Simulation summary

crystal; space group; system; functional; calculated band gap E_g [eV]
Sr6YMn0.5Sc0.5(BO3)6; P-1, #2; random mixed crystal; HSE; 3.02